binary-encounter-Bethe (BEB) theory on G0W0 levels//ωB97X-D3(BJ) run on gaseous CoH2F, name: fluorodihydridocobalt (remark: not checked against measurements; a ground state's spin is unsure; a species has a lower, rearranged form) finished: electron-impact ionization rate coefficient (Maxwellian electrons, kT = 2 eV) = 9.7e-17 m³/s, electron-impact ionization rate coefficient (Maxwellian electrons, kT = 3 eV) = 9.1e-16 m³/s, electron-impact ionization rate coefficient (Maxwellian electrons, kT = 5 eV) = 6.5e-15 m³/s, electron-impact ionization rate coefficient (Maxwellian electrons, kT = 10 eV) = 3.6e-14 m³/s
r2SCAN with half a core hole run on amorphous In-Ga-Zn-O (In:Ga:Zn = 1:3:6), O atom (neighbours Zn at 1.92 Å (which has 4 O), Zn at 1.97 Å (4 O), Ga at 2.03 Å (5 O), In at 2.23 Å (6 O)), sample 5, generated by quenching, no defect introduced, smeared by 1 eV, energy axis anchored to the peak position measured for ZnO (remark: not checked against measurements; a learned potential made the glass) finished: peak cross-section of the O K-edge absorption (the only peak) = 1.12 Mb